compound & symmetry & system & functional & remark & substitution energy [eV] \\
\hline
C15 Cr$_2$Nb & Fd-3m & Zr-on-Cr substitution (ZrCr), 1-in-16 replacement & N12 & - & 1.23 \\
AsP & P2$_1$/m & Pb-on-As substitution (PbAs), 1-in-16 replacement & HSE06+D3(BJ) & doubtful: it includes the strain energy of another functional's geometry & 0.45 \\
L12 InAg$_3$ & - & As-on-Ag substitution (AsAg), 1-in-24 replacement & DFT-PBEsol & doubtful & 0.54 \\
WVTi$_3$C$_5$ & R3m & B-on-C substitution (B$_\text{C}$) (site 4 of 5), 1-in-20 replacement & DFT (r2SCAN) & - & -0.29 \\